{"formula": "(001)-oriented silicon with a chemisorbed hydrogen adlayer (2×1 reconstruction)", "case": "neutral N atom on Si's site, computational cell spanning 2.36 nm^2", "xc": "r2SCAN+rVV10", "remark": "includes a rearrangement of the surface; the dopant has lost some of that site's bonds", "change in the cell's outward dipole (with N in the second atomic layer, from the slab with N in the ninth atomic layer) [e Å]": 0.03}
{"formula": "Si-doped InAs (F-43m, 5.6×10²⁰ cm⁻³, 3.12% of As sites substituted)", "case": "periodic doping, neutral charge state, lattice vectors held at pristine r2SCAN+rVV10 values, SOC off", "xc": "LAK on r2SCAN geometries", "remark": "not checked against measurements", "doped-to-undoped band velocity ratio at the Fermi surface, corrected for supercell band folding": 1, "spectral weight retained by the unfolded band at E_F [%]": 89, "Si character of the band at the Fermi surface [%]": 5.3, "Fermi-surface band character from the original atom on the dopant site, before substitution [%]": 2.3}
{"formula": "Si/Ti-terminated TiSi(210) with one Ti atom 0.4 Å below the surface replaced by P", "case": "axes b < c < a", "xc": "BEEF-vdW on rescaled rev-vdW-DF2 geometries", "remark": "the same calculation in rev-vdW-DF2 missed its lab check on pure metals", "E_form(P_Ti) with respect to PH3(g) − 3/2 H2(g) and solid Ti [eV]": 1.67, "E_segr from a like site at 5.1 Å depth to this site (negative if exothermic) [eV]": -1.74}
{"formula": "amorphous In-Ga-Zn oxide (In:Ga:Zn = 2:3:1)", "case": "O vacancy (charge +1; the missing O was bonded to 2 In and 2 Ga; nearest metals Ga at 1.8 Å, Ga at 2.1 Å, In at 2.2 Å, In at 2.5 Å and Zn at 3.3 Å)", "xc": "r2SCAN", "remark": "not checked against measurements; a learned potential made the glass; this form is never the stable one in HSE06", "RMS field spread σ_B of the whole In, Ga and H EPR hyperfine pattern about its center of gravity [mT]": 96.2, "second-moment width √M_2 of the full In, Ga and H ESR hyperfine envelope omitting the nucleus with the largest share of M_2 [mT]": 32.0, "normalized participation ratio of the spin density (~170-atom cell)": 0.042}
{"formula": "bare Cu(111)", "case": "C atom (bonded to 3 H and N; one of 2 alike) of intact adsorbed SiMe3(NMe2), coverage 1.14 per nm²", "xc": "PBEsol ΔSCF on r2SCAN+rVV10 geometries", "remark": "its lab check passed, but had no case like this", "C 1s XPS peak position on a Fermi-referenced binding-energy scale calibrated with one measured line [eV]": 285.45}
{"formula": "isolated neutral La–Ir diatomic system", "case": "most stable electronic state found within the spin-unrestricted approach", "xc": "scalar-relativistic r2SCAN", "net number of unpaired spins at a separation of 0.4 Å": 2, "net number of unpaired spins at a separation of 0.45 Å": 4, "net number of unpaired spins at a separation of 0.5 Å": 2, "net number of unpaired spins at a separation of 0.6 Å": 4, "net number of unpaired spins at a separation of 0.7 Å": 4, "net number of unpaired spins at a separation of 0.8 Å": 4}
{"formula": "IrAl", "sg": "Pm-3m", "case": "randomly placed Cu atoms on Al sites, 2.8 per 100 lattice sites, or 6% of the Al sites", "xc": "PBEsol", "smallest nearest-neighbour separation between copper atoms [angstrom]": 2.93, "shortest Cu–Al distance [angstrom]": 2.93, "shortest Cu–Ir distance [angstrom]": 2.57, "smallest nearest-neighbour separation between aluminum atoms [angstrom]": 2.96, "shortest Al–Ir distance [angstrom]": 2.52, "smallest nearest-neighbour separation between iridium atoms [angstrom]": 2.96}
{"formula": "isolated neutral Ti–Zr diatomic system", "case": "lowest electronic state found, positive when Zr carries the partial positive charge", "xc": "scalar-relativistic r2SCAN", "dipole moment at R = 2 Å [D]": 0.07}
{"formula": "adsorbed layer of N(CH3)2 on Al-terminated RuAl(100)", "case": "periodic surface cell of 1.07 square nanometres", "xc": "RPBE//rev-vdW-DF2", "remark": "not checked against measurements", "E_f/adsorbate (mean) at 0.9 per nm², gas references CH4, NH3 and H2 [eV]": 1.80, "E_f/adsorbate (mean) at 1.9 per nm², gas references CH4, NH3 and H2 [eV]": 1.79, "E_f/adsorbate (mean) at 2.8 per nm², gas references CH4, NH3 and H2 [eV]": 1.78, "E_f/adsorbate (mean) at 3.7 per nm², gas references CH4, NH3 and H2 [eV]": 1.96, "E_f/adsorbate (mean) at 4.7 per nm², gas references CH4, NH3 and H2 [eV]": 2.11, "E_f/adsorbate (mean) at 5.6 per nm², gas references CH4, NH3 and H2 [eV]": 2.56}
{"formula": "HfSiO4 in the amorphous state", "case": "reaction Si-O + H2 → Si-H + H-O of one molecule with one Si-O bond, a single typical 1.62 Å bond between the attacked Si (bound to 4 O) and the leaving O (bound to 2 Si, bond angle 133°)", "xc": "transition-state theory on r2SCAN+rVV10", "remark": "not checked against measurements; a learned potential made the glass; the search is unsure in glasses with a metal; no tunnelling or back reaction", "intrinsic rate constant at 400 °C with the molecule in place at the bond (log10 of the value in s⁻¹)": -9.2, "log10(r/s⁻¹) for the per-bond rate r at 400 °C and an equilibrium gas pressure of 1 bar": -13.3, "intrinsic rate constant at 900 °C with the molecule in place at the bond (log10 of the value in s⁻¹)": -0.9, "log10(r/s⁻¹) for the per-bond rate r at 900 °C and an equilibrium gas pressure of 1 bar": -4.9}
{"formula": "NH3 adlayer on the Si-terminated IrSi(011) surface (axes b < a < c)", "case": "periodic surface cell of 1.57 square nanometres", "xc": "harmonic free energies on rev-vdW-DF2", "remark": "not checked against measurements; rough, and ignores reactions", "thermodynamic equilibrium coverage (T = 200 °C, p = 10 Pa NH3) [per nm²]": 0.6, "thermodynamic equilibrium coverage (T = 300 °C, p = 10 Pa NH3) [per nm²]": 0.0, "thermodynamic equilibrium coverage (T = 400 °C, p = 10 Pa NH3) [per nm²]": 0.0}
{"formula": "W at the Mo(110)/Si-terminated 3C-SiC(111) coincidence interface", "case": "solute occupying an Mo site 3.1 Å from the interface plane, one per 0.84 nm², surface cells matched 6:5, rotated by 19.5°, SiC strained 2.3% and 0.2%", "xc": "r2SCAN", "remark": "not checked against measurements; an idealized interface, with no sites tried inside the SiC", "solute segregation energy, referenced to a substitutional site in bulk Mo (negative values favour segregation) [eV]": 0.00}
{"formula": "amorphous InGaZnO_x (In/Ga/Zn molar ratio 10/1/1)", "case": "O atom (bonded to 3 In and 1 Ga; 2.97 Å from the defect) at interstitial H (charge -1; as a hydroxyl; nearest metals In at 2.6 Å, In at 2.7 Å, In at 2.7 Å, In at 2.8 Å and In at 2.9 Å)", "xc": "r2SCAN", "remark": "such values missed their lab check; a learned potential made the glass; it may ionize in a larger cell; metals trap two of the electrons, and in HSE06 such forms are almost never as stable as charge +1", "¹⁷O quadrupolar coupling constant C_Q [MHz]": -2.39, "η (EFG)": 0.81}
{"formula": "gas-phase reaction GaMe3(py) → GaMe3 + pyridine", "case": "py: pyridine", "xc": "a collision-limit estimate on ωB97M(2)//PBE0-D3(BJ)", "remark": "not checked against measurements", "log10 of an upper bound on the high-pressure rate constant in s⁻¹ at 200 °C": 9.4, "log10 of an upper bound on the high-pressure rate constant in s⁻¹ at 300 °C": 10.8, "log10 of an upper bound on the high-pressure rate constant in s⁻¹ at 400 °C": 11.9}
{"formula": "Si at the Σ7 (21-30) symmetric tilt boundary about [0001] in hcp Ru", "case": "substitutional (Ru replaced), solute loading 3.28 atoms per nm²", "xc": "r2SCAN", "remark": "the solute changed the boundary's structure", "shortest silicon-ruthenium distance [angstrom]": 2.33, "net Bader charge of the Si solute atom [e]": 0.66, "normal expansion relative to the clean grain boundary [angstrom]": -0.17}
{"formula": "monoclinic gallium(III) oxide", "sg": "No. 12", "case": "mode I cleavage on (100), β-Ga2O3 structure, b < c < a, β = 104°, cleaved between atomic layers 1.83 Å apart, both surfaces O-terminated", "xc": "r2SCAN+rVV10 on r2SCAN geometries", "remark": "not checked against measurements", "relaxed W_sep (1×1 cell, total for the two surfaces) [J m⁻²]": 1.775, "rigid decohesion energy (sum over both surfaces, no relaxation) [J m⁻²]": 2.23, "σ_max of the rigid traction–separation curve (estimated at the r²SCAN peak position) [GPa]": 17.8}
{"formula": "free-standing 2H-WS2 monolayer with an adsorbed Cs atom", "xc": "r2SCAN+rVV10", "remark": "a further charge may be stable", "favored charge state with the Fermi energy at the gap centre [e]": 1}
{"formula": "dissociation of adsorbed SiClI2 into SiI2* and Cl* on Si-terminated TaSi2(10-12)", "xc": "RPBE//rev-vdW-DF2", "remark": "not checked against measurements", "ΔE_rxn (species adsorbed separately) [eV]": -0.12}
{"formula": "W(CO)4⁻ formation from gaseous W(CO)4(NH3) by electron-induced dipolar dissociation with loss of NH3⁺", "xc": "r2SCAN-D4//ωB97X-D3(BJ)", "remark": "not checked against measurements", "reaction threshold energy from thermochemistry at 0 K [eV]": 9.33}
{"formula": "monoclinic hafnia", "sg": "No. 14", "case": "defect pair of a tin dopant on a hafnium site and the hydrogen interstitial, charge 0, spin 1/2, about C1 symmetry, nucleus: O with 3 Hf at 2.12 to 2.20 Å and 1 Sn at 2.24 Å, 2.24 Å from the atom with the most spin", "xc": "r2SCAN on HSE06 geometries", "remark": "this charge is never the stable one; in a test radical the isotropic part was over 25% off the all-electron value", "isotropic ¹⁷O HFCC [MHz]": -105, "anisotropic part b of the ¹⁷O hyperfine interaction (A∥ = a_iso + 2b) [MHz]": -12.8}
{"formula": "Mo (single atom) / free-standing pristine 1L 1H-NbS2", "xc": "rev-vdW-DF2", "remark": "not checked against measurements", "permeation barrier across the sheet, referenced to the landing site [eV]": 2.05, "trans-sheet penetration energy barrier measured from the deepest adsorption or binding site [eV]": 2.25}
{"formula": "diamond cubic silicon", "case": "defect pair of an arsenic substitutional and a native silicon interstitial, minimum-energy configuration at every charge state", "xc": "DD-r2SCAN", "remark": "the pair may not be bound", "charge-state +3 relaxation volume, Fermi level pinned to the valence band edge [Å3]": 15.5, "relaxation volume in charge state +3 with the Fermi level at the conduction band minimum [Å3]": 7.3, "biaxial strain coefficient of the defect formation energy ((001) plane, tensile positive), lowest value over all orientations, charge state +3, Fermi energy at the valence-band edge [meV/%]": -128, "upper bound over defect orientations of the formation energy change per unit tensile biaxial strain in the (001) plane, charge +3, Fermi level at VBM [meV/%]": -108, "rate of change of the formation energy with uniaxial-stress tensile strain along [110], q = +3, Fermi energy at the valence band edge, lowest value over orientations [meV/%]": -60, "max ∂E_form/∂ε for [110] uniaxial stress, tension positive, maximum taken over orientations, charge state q = +3, ε_F = VBM [meV/%]": -45}
{"formula": "NbF5⁻ formation from gaseous NbF5(PH3) by electron-induced dipolar dissociation with loss of PH3⁺", "xc": "B2GP-PLYP-D3(BJ)//ωB97X-D3(BJ)", "remark": "not checked against measurements", "reaction threshold energy from thermochemistry at 0 K [eV]": 8.41}
{"formula": "silanol-terminated SiO2 (α-cristobalite, (101) face) with 4.9 single ≡Si–OH sites per nm²", "case": "S atom (in a molecule with no bond to the surface; bonded to H and C; accepting an H bond from O) of intact adsorbed BuSH, θ = 0.61 nm⁻²", "xc": "PBEsol ΔSCF on r2SCAN+rVV10 geometries", "remark": "not checked against measurements", "core-level S 2p3/2 binding-energy shift (relative to S bonded to H and C in gaseous BuSH) [eV]": -0.08}